Calculations on NaCuHf2Se5 [Cmcm] with r2SCAN yield a volumetric mass density of 6.53 g/cm³, a formation energy ΔE_cp relative to the most competing phases of -4 meV atom⁻¹ and an E_coh of 4.71 eV/atom.

With r²SCAN+rVV10, we obtain for AuSc3O6 [P-1] a shear modulus G of 83 GPa and a modulus of elasticity of 217 GPa.

With r2SCAN, we obtain for MgV5O10 [P-1] a V/N of 10 Å³/atom.

With r²SCAN+rVV10, we obtain for Ga2SbSe [I41/amd] a V/N of 22 Å³/atom.

With r2SCAN, we obtain for Y3Ru(PO4)4 [P1] (remark: the magnetic order is undecided) a net magnetic moment μ of 0.2 μB/atom.

With r2SCAN, we obtain for the LiAg23S8F8(001) surface [P1] (remark: perhaps lowered by a distortion) a specific surface energy of 0.3 J m⁻².

Calculations on Mg in an interstitial position (Mg_i) in ZrSnO3 [R-3] with r²SCAN+rVV10, against HSE06's band edges yield a defect donor level below the conduction band edge of 1.61 eV and a deepest defect level measured from the nearest band edge of 1.34 eV.

Calculations on Zr5Ge2Bi2 [Cmce] with r2SCAN yield a B_0 of 105 GPa.